DFT results

Crystal  Symmetry  System  Theory  Result
monoclinic SnHf2S2Se4  #5  -  r2SCAN+rVV10  formation energy -1.2 eV per atom
orthorhombic ZrSi4C2Ge3  #44  -  GGA-PBEsol  bulk modulus 113 GPa
orthorhombic Co4HfNbSi4  #65  uniaxial [100] strain of +0.8%  HSE12s  calculated band gap 0.0 eV
Na5Ge2  R-3m  -  HSE  density of states within about 0.2 eV of the Fermi level 0.232 states/eV per atom; shear modulus (Hill average) 10.35 GPa; Young's modulus (Hill average) 26.57 GPa; elastic constant C11 45.72 GPa; elastic constant C12 16.01 GPa; elastic constant C13 1.42 GPa